DFT results

Crystal & Symmetry & Case & Functional & Remark & ΔH relative to P4mm [meV atom⁻¹] \\
\hline
NaBiTi$_2$O$_6$ & Cmm2, no. 35 & pressure: 4 GPa & r2SCAN & doubtful: it includes the strain energy of another functional's geometry & 0.140 \\
CuInO2 & Pna21 & at 8 GPa & PBE & doubtful & -148.0 \\